Calculated properties

| compound | space group | functional | lowest optical phonon at the zone centre (negative if imaginary) [cm⁻¹] |
|---|---|---|---|
| Mo4Pt5Pd | P4/mmm | PBEsol | 45.08 |
| CH₃N₃O₂Se | P-1 | PET-OMat-S+D3(BJ) (machine-learned potential) | 50.69 |